Computed values

compound; space group; system; theory; result
ZnMoN2; P63mc; +2% biaxial strain in the (10-10) plane; LDA; D(E) averaged from about 0.2 eV below to about 0.2 eV above EF 0.040 states/eV per atom
hexagonal SrAgSb; P-6m2; -; PBEsol; "D(E) averaged from about 0.2 eV below to about 0.2 eV above EF 0.230 states/eV per atom; Fermi-surface average of vF 3.905 10⁵ m/s; G_VRH 26.11 GPa; isotropic Young's modulus in the Voigt–Reuss–Hill (VRH) scheme 66.46 GPa; C11 114.8 GPa; C12 52.73 GPa"
rhombohedral SrGe2; R-3m; -; rev-vdW-DF2; "D(E) averaged from about 0.2 eV below to about 0.2 eV above EF 0.165 states/eV per atom; Fermi-surface average of vF 4.735 10⁵ m/s"
rhombohedral Sc2C; R-3m; on the lattice of Y2C; HSE06; "D(E) averaged from about 0.2 eV below to about 0.2 eV above EF 0.700 states/eV per atom; Fermi-surface average of vF 2.866 10⁵ m/s"
Sr2ScAlO6; Fm-3m; -; LDA; D(E) averaged from about 0.2 eV below to about 0.2 eV above EF 0.780 states/eV per atom
TaWMo3; I4mm; -; LAK; D(E) averaged from about 0.2 eV below to about 0.2 eV above EF 0.324 states/eV per atom
hexagonal ordered Hf0.5Zr0.5B2; P6/mmm; -; mBEEF; D(E) averaged from about 0.2 eV below to about 0.2 eV above EF 0.104 states/eV per atom
tetragonal LaTaAsO; P4/nmm; -; HSE06; D(E) averaged from about 0.2 eV below to about 0.2 eV above EF 0.353 states/eV per atom
monoclinic Hf2SnS4TeSe; Cm; -; BEEF-vdW; D(E) averaged from about 0.2 eV below to about 0.2 eV above EF 0.225 states/eV per atom
tetragonal TaTiNbAu; P4mm; -; SOGGA11; "D(E) averaged from about 0.2 eV below to about 0.2 eV above EF 0.943 states/eV per atom; Fermi-surface average of vF 3.430 10⁵ m/s"
monoclinic AgIn2Ga; Cm; on the lattice of AgIn2Sn; PBEsol; "D(E) averaged from about 0.2 eV below to about 0.2 eV above EF 0.414 states/eV per atom; Fermi-surface average of vF 9.527 10⁵ m/s; isotropically averaged Drude plasma energy 8.053 eV; direction-averaged resistivity scaling figure of merit (ρ0λ) 9.388 10⁻¹⁶ Ω m²"
tetragonal CdAu2Al; P4/mmm; -; HSE06; "D(E) averaged from about 0.2 eV below to about 0.2 eV above EF 0.205 states/eV per atom; Fermi-surface average of vF 12.30 10⁵ m/s"
MoNi3; Pmmm; -; BLYP; "D(E) averaged from about 0.2 eV below to about 0.2 eV above EF 1.024 states/eV per atom; Fermi-surface average of vF 2.986 10⁵ m/s"
tetragonal Cu3BiS4; I-42m; on the lattice of Cu3SbS4; LDA; D(E) averaged from about 0.2 eV below to about 0.2 eV above EF 0.568 states/eV per atom
rhombohedral ordered In0.8Ga0.2As0.2Sb0.8; R3m; at 6 GPa; r2SCAN; D(E) averaged from about 0.2 eV below to about 0.2 eV above EF 0.022 states/eV per atom
tetragonal Sb3S2; I4/mmm; -; vdW-DF2; D(E) averaged from about 0.2 eV below to about 0.2 eV above EF 0.352 states/eV per atom
orthorhombic CaCu2O3; Cmmm; -; r2SCAN; D(E) averaged from about 0.2 eV below to about 0.2 eV above EF 0.326 states/eV per atom
HfNb5; Cmmm; on the lattice of TaNb5; HSE06; D(E) averaged from about 0.2 eV below to about 0.2 eV above EF 1.179 states/eV per atom
cubic perovskite BaMoO3; Pm-3m; +2.4% biaxial strain in the (001) plane; TPSS; "D(E) averaged from about 0.2 eV below to about 0.2 eV above EF 0.414 states/eV per atom; average in-plane stress (σxx + σyy)/2 (tensile > 0) 7.652 GPa"
tetragonal MoNb2CN2; I4/mmm; -; PBEsol; "D(E) averaged from about 0.2 eV below to about 0.2 eV above EF 0.511 states/eV per atom; G_VRH 153.7 GPa; isotropic Young's modulus in the Voigt–Reuss–Hill (VRH) scheme 397.1 GPa; C11 553.1 GPa; C12 311.6 GPa; C13 139.6 GPa"
tetragonal Fe2CrCSn; P4/mmm; -1.5% uniaxial strain along [001]; PBEsol; "D(E) averaged from about 0.2 eV below to about 0.2 eV above EF 0.883 states/eV per atom; spin polarisation of the electronic states near the Fermi level -7.85 %; largest atomic spin magnetic moment 1.036 μB; strain energy 3.437 meV/atom; uniaxial stress σ (positive in tension) -6.606 GPa"
orthorhombic NbSb2; Immm; -; r2SCAN; D(E) averaged from about 0.2 eV below to about 0.2 eV above EF 0.880 states/eV per atom
D022 NbAl3; -; -; LAK; D(E) averaged from about 0.2 eV below to about 0.2 eV above EF 0.143 states/eV per atom
rhombohedral LaNiAl4Ge2; R-3m; -; HISS+SOC; D(E) averaged from about 0.2 eV below to about 0.2 eV above EF 0.158 states/eV per atom